Within transition-state theory with Eckart tunneling on r2SCAN-D4//ωB97X-D3(BJ), the gas-phase abstraction Pt(MeCp)(CH3)3 + OH → Pt(cyclo[C(CH2)CHCHCHCH])(CH3)3 + H2O (remark: not checked against measurements) is found to have a common logarithm of the high-pressure limiting rate coefficient in cm³ molecule⁻¹ s⁻¹ at 100 °C of -9.8, a common logarithm of the high-pressure limiting rate coefficient in cm³ molecule⁻¹ s⁻¹ at 200 °C of -10.4, a common logarithm of the high-pressure limiting rate coefficient in cm³ molecule⁻¹ s⁻¹ at 300 °C of -10.9 and a common logarithm of the high-pressure limiting rate coefficient in cm³ molecule⁻¹ s⁻¹ at 400 °C of -11.2.
Within ωB97X-D3(BJ), the gas-phase protolysis Pt(CH3)2(cod) + N2H4 → Pt(NH2NH)(CH3)(cod) + CH4 (cod: 1,5-cyclooctadiene) is found to have an entropy of reaction at 298 K and 1 bar of -28.3 J/(mol K) and a zero-point energy difference (products minus reactants) of -3.5 kJ mol⁻¹.
Within r2SCAN+rVV10//rev-vdW-DF2, solid Hf(C13H14Si)(NMe2)2 (C13H14Si has SMILES c1c[cH-]c([Si]2(c3cc[cH-]c3)CCC2)c1) (molecular solid, space group: P-1, formula units per primitive cell: 2, packing: hypothetical, from the Zr analog) (remark: the same calculation in rev-vdW-DF2 missed its lab check on differences between like compounds) is found to have an electronic sublimation energy (no vibrational corrections) of 130.7 kJ mol⁻¹ and a molar enthalpy of sublimation at T = 298 K, taken as the electronic sublimation energy minus 2RT of 125.7 kJ mol⁻¹.
Within DD-PBE0 on HSE06 geometries, a substitutional Fe impurity (Fe(Si)) in diamond cubic Si (space group Fd-3m) (charge 0, spin 2, about Cs symmetry, nucleus: Si with 3 Si at 2.33 to 2.37 Å and 1 Fe at 2.39 Å, 2.39 Å from the atom with the most spin, mean of 2 alike) (remark: the isotropic part lacks core polarization) is found to have a ²⁹Si isotropic hf coupling (Axx + Ayy + Azz)/3 of -3.25 MHz and an A_dip(²⁹Si) (A∥ = A_iso + 2A_dip) of -2.70 MHz.
Within RPBE, a coherently strained Pd film on clean W-terminated WC(0001) (remark: the same calculation in r2SCAN+rVV10 missed its lab check on wetting; this method wrongly makes the bulk metal magnetic) is found to have an incremental formation energy per atom of layer 1 vs. unstrained bulk metal (negative values indicate wetting) of -0.90 eV, an incremental formation energy per atom of layer 2 vs. unstrained bulk metal of -0.16 eV, an incremental formation energy per atom of layer 3 vs. unstrained bulk metal of 0.14 eV and a change in surface free energy from the first ML at 0 K, with the metal chemical potential set to the bulk metal of -1.98 J/m^2.
a single W adatom on Ru(0001) under 3% of biaxial compression was studied in DFT-PBEsol (remark: not checked against measurements), where its Ed (hopping, easiest direction) equals 0.619 eV.
the surface reaction HCl* + O* → OH* + Cl* on the Co/Si-terminated CoSi(100) surface was studied in r2SCAN+rVV10//rev-vdW-DF2 (remark: the same calculation in rev-vdW-DF2 missed its lab check; the energy of spin polarization is rev-vdW-DF2's; no saddle, as the path falls straight to the products; the slab's lower magnetic state isn't used), where its energy of the highest point on the proposed path relative to the reactants adsorbed separately equals 0.15 eV.
the phosphorus–barium neutral-atom pair in isolation (lowest-energy state found, with respect to the isolated atoms) was studied in scalar-relativistic LDA (remark: not checked against measurements), where its V(r = 0.6 Å) equals 871.7 eV, its V(r = 0.7 Å) equals 525.6 eV, its V(r = 0.8 Å) equals 334.7 eV, its V(r = 0.9 Å) equals 226.5 eV, its V(r = 1 Å) equals 157.3 eV and its V(r = 1.1 Å) equals 108.0 eV.
the tellurium–xenon neutral-atom pair in isolation (lowest state found, impact parameter b = 0, vs. Ecm) was studied in scalar-relativistic Hartree-Fock (remark: not checked against measurements), where its internuclear separation at closest approach for E = 1000 eV equals 0.754 angstrom and its internuclear separation at closest approach for E = 3000 eV equals 0.538 angstrom.
Within DFT-r2SCAN, the asymmetric Σ3 [1-10] tilt boundary of a (77-8)/(-1-14) bicrystal of bcc Mo (remark: this method missed its lab check) is found to have a grain boundary energy of 0.999 J/m^2 and an excess volume divided by interface area, δV of 0.10 angstrom.
Within DFT-r2SCAN, amorphous Ta50Si20N30 with one added Cu atom (starting positions at the largest voids, after relaxation, mean over sites) (remark: this method missed its lab check; a learned potential made the glass; single hops understate the barrier to diffusion) is found to have a lowest single-hop migration barrier of 0.92 eV and a solution energy at the easiest hop's saddle against bulk Cu of 1.38 eV.
Within ωB97M-V/SMD//B3LYP-D4 with 12 explicit outer waters plus a DLPNO-CCSD(T) correction found without them, the formation of [MoO2(C4H5O6)(OH)(H2O)] and H2O from [MoO2(OH)2(H2O)] and C4H6O6 in aqueous solution (ligand, in any protonation state: L-tartrate) (remark: not checked against measurements, and ωB97M-V/SMD's mean absolute error on binding constants is 1.8 log units) is found to have a log10(Keq) at T = 25 °C of 8.8.
Within PBE0-D3(BJ)/SMD//B3LYP-D4 with no outer waters, the binding of C2O4²⁻ to [Cu(C2O4)(H2O)4] in water to give [Cu(C2O4)2(H2O)]²⁻ and 3 H2O (ligand, in any protonation state: oxalate) (remark: the same calculation in ωB97M-V/SMD missed its lab check; the method's mean absolute error on like measurements is 8.8 log units) is found to have a log K for binding at 25 °C of 14.7.
the gas-phase dissociation PH2Me → PHMe + H was studied in PBE0-D3(BJ)//ωB97X-D3(BJ) (remark: not checked against measurements), where its bond dissociation energy at 0 K equals 3.29 eV.
Bis(ethylbenzene)molybdenum adsorbed on methylated amorphous SiO2 (a model of SiOCH), with 2.8 Si-CH3 and 1.4 OH per nm² (1.45 nm² cell, gas at 10 Pa) was studied in transition-state theory on ωB97M-V//r2SCAN+rVV10 (remark: not checked against measurements; one patch of a glass that a learned potential made; the slab may have a lower form), where its log10 θeq of the intact molecule at 250 °C, neglecting reactions equals -5.9.
Within ωB97M-V//ωB97X-D3(BJ), the gas-phase dissociative electron attachment e⁻ + Zn(OSiMe3)2 → Zn(OSiMe3)⁻ + OSiMe3 (remark: not checked against measurements) is found to have a reaction threshold energy from thermochemistry at 0 K of 2.45 eV.
An In atom (neighbours O at 2.10, 2.12, 2.13, 2.25 and 2.27 Å; nearest metal Ga at 3.09 Å; 4.74 Å from the defect) at an O vacancy (charge +1; the missing O was bonded to 1 In, 1 Ga and 1 Zn; nearest metals In at 1.9 Å, Zn at 2.3 Å, Ga at 2.6 Å, In at 3.0 Å and In at 3.2 Å) in amorphous In-Ga-Zn-O (In:Ga:Zn = 2:3:1) was studied in LAK on r2SCAN geometries (remark: a learned potential made the glass; this form is never the stable one in HSE06), where its s-orbital spin population in the atom's PAW sphere equals 0.003 electrons, its p spin population ρp inside the atom's PAW sphere equals 0.001 electrons and its spin-up minus spin-down d occupation in the atom's PAW sphere equals 0.000 electrons.
Within scalar-relativistic r2SCAN, the copper–indium neutral-atom pair in isolation (lowest electronic state found, unrestricted calculation) is found to have a S² expectation value at an internuclear distance of 1.3 Å of 2.01, a S² expectation value at an internuclear distance of 1.4 Å of 2.01, a S² expectation value at an internuclear distance of 1.5 Å of 2.01, a S² expectation value at an internuclear distance of 1.6 Å of 0.00, a S² expectation value at an internuclear distance of 1.8 Å of 0.00 and a S² expectation value at an internuclear distance of 2 Å of 0.00.
the gas-phase dissociative electron attachment e⁻ + AlMe(vinyl) → AlMe + C2H3⁻ was studied in B2GP-PLYP-D3(BJ)//ωB97X-D3(BJ) (remark: not checked against measurements), where its reaction threshold energy from thermochemistry at 0 K equals 1.68 eV.
Within DFT-r2SCAN, a N monovacancy (V(N)) in sinoite (Si2N2O) (charge state -1) (remark: the vacancy's electrons may be shared out unevenly) is found to have a Bader charge on a single N atom at 2.8 Å from the defect centre of -2.26 e, a Bader charge on a single N atom at 2.9 Å from the defect centre of -2.31 e, a Bader charge on a single N atom at 3.0 Å from the defect centre of -2.31 e, a Bader charge on a single Si atom at 3.1 Å from the defect centre of 3.12 e, a Bader charge on a single O atom at 3.1 Å from the defect centre of -1.65 e and a Bader charge on a single Si atom at 3.3 Å from the defect centre of 3.12 e.
Within DFT (LDA), Hf0.5Zr0.5O2:Dy (Pca2₁, 12.5% cation-site substitution, 3.12% of O sites vacant for charge balance) (cell and ions relaxed to zero stress, single Hf14Zr14Dy4O62 SQS cell) is found to have a one third of the trace of the static dielectric tensor at fixed strain of 24.8, a static relative permittivity εr along the long axis a at constant strain of 20.9, a clamped static relative permittivity along b of 24.9 and a static dielectric constant parallel to the polarization axis c at constant strain of 28.6.
the HfF(OH)2 + F channel of gas-phase HfF2(OH)2 dissociation was studied in ωB97M-V//ωB97X-D3(BJ) (remark: not checked against measurements), where its bond dissociation energy at 0 K equals 6.95 eV.
HfO2:Ca (Pca2₁, 3.12% cation-site substitution, 1.56% of O sites vacant for charge balance) ((111)-oriented film at 0% biaxial strain, single Hf31CaO63 special quasirandom structure, lowest unconstrained polarization-switching path found for 32 formula units) was studied in DFT-r2SCAN (remark: not checked against measurements), where its polarisation switching barrier equals 52.5 meV per formula unit.
A Ga atom (with a share of the trapped electrons; neighbours O at 1.84, 1.89 and 1.92 Å; nearest metal In at 2.62 Å; 3.68 Å from the defect) at interstitial H (charge -1; as a hydroxyl; nearest metals Ga at 2.4 Å, Zn at 2.5 Å, In at 2.5 Å, Zn at 3.0 Å and In at 3.0 Å) in InGaZnO4 (amorphous, low density, 4.75 g/cm³) was studied in DFT-r2SCAN (remark: such values missed their lab check; a learned potential made the glass; it may ionize in a larger cell; metals trap two of the electrons, and in HSE06 such forms are almost never as stable as charge +1), where its ⁷¹Ga C_Q equals 17.3 MHz and its asymmetry ηQ of the quadrupole coupling tensor equals 0.43.